| crystal | symmetry | method | calculated minimum direct band gap [eV] | calculated E<sub>gap</sub> with SO coupling [eV] |
|---|---|---|---|---|
| Sr3As2O6 | R-3 | HSE06 hybrid DFT | 4.82 | 4.70 |